Computed values

formula  space group  case  theory  result
SrSb2F12  P-1, No. 2  O_F center, 2i position, fractional coordinates 0.44, 0.79, 0.09  HSE06  E(0/−1) - E_VBM 4.17 eV; E_CBM - E(0/−1) 3.07 eV
KCu2NbSe4  Ama2  Ho on Cu's site, site 4b at 0.25 0.39 0.25, in the growth that favours it most  r²SCAN+rVV10 with HSE06 band edges  E_form (E_F at midgap) 3.28 eV
phenakite-type Li2MoO4(10-11) surface  -  O termination above Li, Mo, O, Li (out of LiO) and 2 O, from the bulk band edges  r2SCAN  E_vac − E_VBM 8.4 eV
Ag2BeSiSe4  I-4, No. 82  Ni_Be center  r²SCAN with HSE06 band edges  E(+1/0) - E_VBM 0.40 eV; E_CBM - E(+1/0) 2.04 eV; E(0/−1) - E_VBM 1.68 eV; E_CBM - E(0/−1) 0.76 eV